Q: What does OFR2 give for the point defect Zn_Pd in Ni₃PdGeSi₃ [R3, #146] (on 1 of 4 sublattice sites) (remark: doubtful: it includes the strain energy of another functional's geometry)?
A: The substitution energy is 2.03 eV.

Task: estimate the HSE06 result for the point defect As_S (site 1 of 3) in Zn₅MgS₃Te₃ [P3m1, #156] (on 1 of 9 sublattice sites).
Answer: substitution energy 2.18 eV

Task: estimate the rev-vdW-DF2 result for the point defect Cu_Ga in SC16 GaAs [Pa3̄, #205] (on 1 of 32 sublattice sites) (remark: doubtful: it includes the strain energy of another functional's geometry).
Answer: substitution energy 0.98 eV

Task: estimate the LDA result for the point defect F_O (site 8 of 9) in Al₂O₃ [Pm, #6] (on 1 of 18 sublattice sites) (remark: doubtful: it includes the strain energy of another functional's geometry).
Answer: substitution energy 3.05 eV